| crystal | space group | case | method | remark | result |
|---|---|---|---|---|---|
| α-quartz O₂Si | - | vacancy on the Si sublattice adjacent to a F-for-O substitution, charge -2, C1 symmetry, local vibrational mode: the only one, mainly a stretch of Si-F, in a phonon gap | RPBE at r2SCAN's lattice | its lab check passed, but had no case like this | harmonic frequency 939 cm^-1 |
| H-covered Si(001)-2×1 | - | loss peak (mostly the Ge-H stretch of GeH2 bonded to two Si; the lower in wavenumber of 2 such) in the infrared difference spectrum (after less before, reacting groups only, field normal to the surface, 20 cm-1 line width) of the step H* + H* → H2(g) (with one atom from each of two neighbouring top atoms that aren't dimerised (SiH-H and GeH-H); each site atom also has an outer H), 2.4 nm² cell | r2SCAN+rVV10 | the product may have lower forms | harmonic vibrational frequency 2090 cm^-1 |
| β-Si₃N₄(0001) with NH₂ and NH coverages of 6.0 and 6.0 nm⁻² | - | band of the scissor of NH2 bonded to Si (2 modes per cell) at the reacting site before the step N-H* + SiH3(NiPr2) → N-SiH3* + HNiPr2, 1.5 nm² supercell | r2SCAN+rVV10 | such values missed their lab check in r2SCAN+rVV10 | harmonic vibrational frequency (intensity-weighted average) 1528 cm^-1; ω_harm (D in place of H) 1144 cm^-1 |
| monoclinic HfO2 | P21/c | Ba on Hf's site next to N on O's site, charge +3, at a 3-fold site of O, C1 symmetry, local vibrational mode: the 2nd highest of 2, mainly a stretch of O-N | r²SCAN | its lab check passed, but had no case like this | harmonic frequency 1181 cm^-1; harmonic frequency ω with nitrogen-15 substituted for the defect's nitrogen-14 atom 1158 cm^-1; harmonic LVM frequency with one ¹⁶O located 1.28 Å from the defect N replaced by ¹⁸O 1155 cm^-1 |